PBEsol+U gives Sr2Cr2OSe2F2 (space group I4/mmm) (at 12 GPa) a density of states within about 0.2 eV of the Fermi energy of 0.151 states/eV per atom, a spin polarisation near the Fermi level of 100 % and a max. atomic spin moment m_s of 3.794 μ_B.
HSE predicts that RbNaPtF6 (space group P312) (remark: without LO-TO splitting) has a highest optical phonon frequency at Γ of 604 cm⁻¹.
GGA-PBEsol predicts that La4SnSeS2 (space group I-4m2) has a bulk elastic modulus of 71 GPa.
r2SCAN-L predicts that orthorhombic MgSi2YZn (space group Pmmm) (remark: doubtful: the cell and its end members may not have kept one structure) has an alloy formation enthalpy from the P4/mmm parent compounds Mg2YSi2 and Zn2YSi2 of -14.10 meV/atom.
GGA-PBEsol predicts that ZnSnO3 (space group R32) has a bulk elastic modulus of 171 GPa.
HSE predicts that Cu2CdSnS2Se2 (space group Fmm2) has a computed band-gap energy of 0.93 eV.
HISS predicts that tetragonal EuZn (space group P4/mmm) has a computed band-gap energy of 0.00 eV.
HSE06+D3(BJ) gives trigonal S3Se3Ti2Zr (space group P3m1) an atomic volume of 20.4 Å³ per atom.
r²SCAN gives monoclinic S7Sc2Si2 (space group C2/m) (remark: without LO-TO splitting) a highest optical phonon frequency at Γ of 550 cm⁻¹.
DFT-LDA gives orthorhombic CaCs2Te2 (space group Ibam) an electron effective mass m* of 0.27 mₑ.
PET-OMAD-S+D3(BJ) (machine-learned potential) predicts that trigonal I6MgPb2 (space group P-31m) has an elastic stiffness c44 of 7.61 GPa and a Voigt-Reuss-Hill Poisson ratio ν_VRH of 0.319.
GGA-PBEsol predicts that monoclinic Ge3S8Sn (space group C2) has a directional harmonic mean hole mass ⟨1/m_h*⟩⁻¹ of 0.616 mₑ, a G_H of 11.72 GPa, a Hill-averaged Young's modulus of 29.13 GPa, a maximum zone-centre vibrational frequency of the computational cell of 402.5 cm⁻¹, an alloy formation enthalpy from the I-42d parent compounds GeS2 and SnS2 of -0.729 meV/atom and a Voigt-Reuss-Hill Poisson ratio ν_VRH of 0.243.